PbHgO₂ in #166 / DFT-HSE06 / theoretical band gap: 2.02 eV